Relaxed structures from a DFT study of the reaction O-H* + InI3 → O-InI2* + HI (first ligand exchange) on hydroxylated bixbyite In2O3(111), with 3.4 bridging OH per nm²

They can include metastable forms and reference structures, such as a clean host or a free molecule. Learned potentials proposed many of the starting structures, and made any amorphous part.

A slab (H11I2In49O78), relaxed in r2SCAN+rVV10 with the first 49 atoms held:
140
Lattice="14.3236 0 0 -7.1618 12.4046 0 0 0 27.5" pbc="T T F"
H 4.276 0.312 6.001
H 11.913 3.546 6
H 5.291 8.563 6
H 0.086 6.326 6.257
H -1.729 9.163 6.256
H 1.632 9.319 6.257
O 4.125 0.157 6.938
O 12.12 3.493 6.937
O 5.232 8.755 6.94
O -0.043 6.332 7.211
O 1.694 9.202 7.21
O -1.659 9.272 7.21
O 3.449 5.996 7.622
O -3.696 6.416 7.621
O 0.241 12.394 7.621
O 8.838 3.029 7.812
O 5.363 3.233 7.812
O 7.277 6.14 7.812
O 10.528 0.13 7.859
O 2.008 3.218 7.858
O 8.942 9.052 7.859
In -1.904 5.331 8.169
In 3.492 8.091 8.17
In -1.595 11.385 8.169
In 3.666 1.933 8.328
In 7.031 1.986 8.265
In 10.812 2.209 8.328
In 9.084 5.096 8.264
In 5.364 5.319 8.264
In 7 8.26 8.328
In -0.003 8.269 8.389
In 1.7 5.216 8.525
In -3.497 8.32 8.525
In 1.79 11.269 8.525
In 0.347 2.245 8.673
In -5.394 10.978 8.673
In 5.04 11.583 8.672
O 1.87 0.644 8.817
O 12.826 1.298 8.816
O 6.782 10.46 8.818
O -0.257 4.351 9.133
O 3.517 10.007 9.134
O -3.268 10.448 9.133
O 5.279 0.783 9.196
O 11.002 4.181 9.196
O 5.198 7.437 9.195
O -1.653 7.294 9.305
O 1.667 7.327 9.305
O -0.021 10.185 9.306
O 7.325 2.227 10.338
O 5.45 4.94 10.327
O 8.724 5.186 10.339
O 3.474 2.352 10.522
O 7.452 8.205 10.522
O 10.542 1.831 10.55
O 1.941 4.888 10.683
O -3.9 8.276 10.693
O 1.955 11.653 10.709
O 0.299 2.029 10.837
O -5.55 11.139 10.833
O 5.26 11.648 10.844
In 12.551 1.353 11.147
In 2.052 0.87 11.168
In 5.387 1.311 11.187
In 10.499 4.033 11.211
In 5.566 7.075 11.211
In 6.895 10.18 11.165
In 0.002 4.148 11.306
In -3.579 10.335 11.314
In 3.576 10.334 11.316
In 7.158 4.119 11.366
In 0.265 10.482 11.44
In 8.767 1.183 11.533
In 3.812 4.23 11.464
In 1.782 6.93 11.452
In 8.905 6.978 11.466
In -2.061 7.388 11.46
O -0.291 6.26 11.769
O 1.862 9.036 11.775
O -1.592 9.54 11.79
O -1.925 3.394 11.93
O 5.192 9.047 11.953
O -3.263 12.389 11.95
O 6.855 0.056 12.087
O 10.839 5.916 12.131
O 3.759 6.43 12.121
O 5.595 3.041 12.385
O 8.884 3.255 12.391
O 6.998 6.019 12.373
O 1.632 0.974 13.298
O 12.683 0.96 13.272
O 7.246 10.46 13.269
O 0.276 3.969 13.47
O 3.308 4.085 13.463
O 9.033 7.47 13.466
O -3.88 10.187 13.475
O 3.559 10.681 13.481
O 9.055 0.735 13.649
O 1.485 7 13.795
O -1.86 7.622 13.788
In 2.098 9.093 13.943
O 0.366 10.265 13.907
In -0.338 6.041 13.957
In -1.788 9.677 13.971
In -1.661 3.079 14.099
In 5.386 9.445 14.128
In -3.74 12.34 14.112
In 7.114 0.08 14.207
In 7.164 12.369 14.226
In 3.492 6.073 14.332
In 10.655 6.339 14.332
In 10.967 0.199 14.388
In 1.872 2.935 14.473
In 8.939 2.96 14.475
In 5.183 3.197 14.454
In 7.275 6.292 14.452
In 8.757 9.287 14.461
O 3.79 8.158 14.731
O -1.993 5.073 14.778
O -1.857 11.612 14.783
O 7.004 2.135 14.89
O 10.89 2.315 14.942
O 8.944 5.043 14.889
O 5.455 5.251 14.886
O 3.656 1.841 15.027
O 6.925 8.292 15.031
O 5.565 11.353 15.307
O 0.012 1.956 15.357
O -5.467 11.405 15.398
O 2.164 4.802 15.676
O -4.076 8.132 15.678
H -0.119 1.883 16.317
H -5.458 11.55 16.352
O 3.188 12.241 16.483
H 2.253 4.815 16.633
H -4.164 8.022 16.629
H 10.183 0.715 16.847
In 4.933 11.336 17.267
I 4.385 8.975 18.346
I 13.666 0.677 18.625

A slab (H11I2In49O78), relaxed in r2SCAN+rVV10 with the first 49 atoms held:
140
Lattice="14.3236 0 0 -7.1618 12.4046 0 0 0 27.5" pbc="T T F"
H 4.276 0.312 6.001
H 11.913 3.546 6
H 5.291 8.563 6
H 0.086 6.326 6.257
H -1.729 9.163 6.256
H 1.632 9.319 6.257
O 4.125 0.157 6.938
O 12.12 3.493 6.937
O 5.232 8.755 6.94
O -0.043 6.332 7.211
O 1.694 9.202 7.21
O -1.659 9.272 7.21
O 3.449 5.996 7.621
O -3.697 6.417 7.621
O 0.241 12.394 7.621
O 8.838 3.029 7.812
O 5.363 3.233 7.812
O 7.277 6.14 7.812
O 10.528 0.131 7.859
O 2.008 3.218 7.858
O 8.942 9.053 7.859
In -1.904 5.331 8.169
In 3.492 8.091 8.17
In -1.595 11.385 8.169
In 3.666 1.933 8.328
In 7.031 1.986 8.265
In 10.812 2.209 8.328
In 9.084 5.096 8.264
In 5.364 5.319 8.264
In 7 8.26 8.328
In -0.003 8.269 8.389
In 1.7 5.216 8.525
In -3.497 8.32 8.525
In 1.79 11.269 8.525
In 0.347 2.245 8.673
In -5.394 10.978 8.673
In 5.04 11.583 8.672
O 1.87 0.644 8.817
O 12.826 1.298 8.816
O 6.782 10.46 8.818
O -0.257 4.351 9.133
O 3.517 10.007 9.134
O -3.268 10.448 9.133
O 5.279 0.783 9.196
O 11.002 4.181 9.196
O 5.197 7.437 9.195
O -1.653 7.294 9.305
O 1.667 7.327 9.305
O -0.021 10.185 9.306
O 7.328 2.213 10.343
O 5.45 4.943 10.327
O 8.715 5.181 10.334
O 10.545 1.831 10.543
O 3.478 2.341 10.532
O 7.444 8.213 10.528
O 1.952 4.884 10.679
O -3.907 8.269 10.689
O 1.94 11.652 10.71
O 0.313 2.038 10.828
O -5.546 11.141 10.837
O 5.252 11.649 10.848
In 12.562 1.367 11.117
In 2.048 0.868 11.173
In 5.397 1.304 11.195
In 10.495 4.029 11.204
In 5.562 7.095 11.223
In 6.89 10.185 11.193
In 0.012 4.149 11.301
In -3.579 10.325 11.309
In 3.568 10.318 11.319
In 7.159 4.117 11.363
In 1.783 6.925 11.449
In -2.069 7.362 11.444
In 8.78 1.183 11.537
In 3.818 4.229 11.463
In 8.894 6.975 11.463
In 0.258 10.486 11.45
O -0.284 6.251 11.76
O 1.846 9.023 11.771
O -1.598 9.533 11.779
O -1.921 3.419 11.91
O 5.192 9.061 11.997
O -3.257 12.383 11.968
O 10.812 5.906 12.119
O 3.76 6.431 12.128
O 6.859 0.07 12.155
O 5.598 3.045 12.374
O 8.889 3.25 12.394
O 6.995 6.016 12.372
O 12.744 1.024 13.211
O 1.607 0.971 13.313
O 7.287 10.461 13.282
O 0.293 3.963 13.47
O 3.324 4.083 13.469
O 9.026 7.469 13.465
O -3.845 10.177 13.48
O 3.474 10.673 13.463
O 9.148 0.749 13.649
O -1.887 7.56 13.712
O 1.482 6.987 13.795
In 2.068 9.078 13.948
O 0.321 10.264 13.852
In -0.339 6.028 13.953
In -1.787 9.594 13.954
In -1.642 3.078 14.078
In -3.793 12.324 14.088
In 5.353 9.519 14.217
In 7.241 0.063 14.256
In 11.081 0.194 14.318
In 3.5 6.084 14.335
In 10.649 6.324 14.319
In 7.129 12.354 14.273
In 5.207 3.208 14.436
In 7.275 6.303 14.448
In 1.892 2.927 14.471
In 8.997 2.957 14.478
In 8.746 9.283 14.461
O -1.993 5.055 14.778
O 3.766 8.169 14.768
O 7.036 2.173 14.886
O 8.954 5.041 14.883
O 5.46 5.259 14.891
O -1.899 11.559 14.895
O 3.699 1.809 15.002
O 10.938 2.266 14.975
O 6.909 8.297 15.032
O 5.456 11.461 15.23
O 0.04 1.966 15.394
O -5.438 11.393 15.407
O -4.069 8.138 15.648
O 2.186 4.784 15.687
H -0.117 1.962 16.345
H -5.341 11.516 16.36
O 0.368 12.316 16.474
H 7.463 0.867 16.634
H 2.291 4.794 16.643
H -4.042 8.082 16.608
In -1.418 11.349 16.919
I -0.654 8.73 17.024
I -3.291 12.253 18.572
